crystal & space group & case & method & remark & phonon thermal conductivity κ$_{ph}$ in the direction where it is highest, from the Boltzmann equation with r2SCAN+U at 600 K [W/mK] & average lattice thermal conductivity of the isotopically pure crystal at 600 K (BTE, r2SCAN+U) [W/mK] & κ$_{ph}$,a (600 K, r2SCAN+U BTE) [W/mK] & κ$_{lat}$,b (600 K, BTE, r²SCAN+U) [W/mK] & lattice thermal conductivity along the c axis at 600 K (BTE, r2SCAN+U) [W/mK] \\
\hline
monoclinic CmVO$_4$ & P2$_1$/c, no. 14 & temperature: 600 & r²SCAN+U & without scattering by spins & 1.54 & 1.38 & 1.29 & 1.31 & 1.53 \\
orthorhombic O$_5$SiV$_2$ & Fddd, no. 70 & temperature: 600 & r²SCAN+U & without scattering by spins & 7.96 & 6.56 & 7.96 & 7.94 & 3.77 \\